ordered SnCdS₀.₅Se₁.₅ in R3m, No. 160 (fixed Sn₂Ge₂SSe₃ cell) was studied in PBEsol (remark: doubtful: it relaxed to a cell whose proportions differ from the given one's by over 8%), where its lowest optical phonon frequency at Γ (imaginary shown as negative) equals 49.17 cm-1.
Within SevenNet-l3i5 (machine-learned potential), ordered Nb₀.₅Ta₀.₅Mo₂ in Cmmm, No. 65 is found to have a cell volume per atom of 16.6 Å^3/atom.
ordered CaHg₀.₅Zn₁.₅O₃ in P3m1, No. 156 was studied in HSE06, where its formation energy equals -1.66 eV per atom.
Within r2SCAN, Al5PSb4 in I-4 (+1.2% biaxial strain in the (001) plane) (remark: without LO-TO splitting) is found to have a top zone-centre optical mode of 384 cm-1.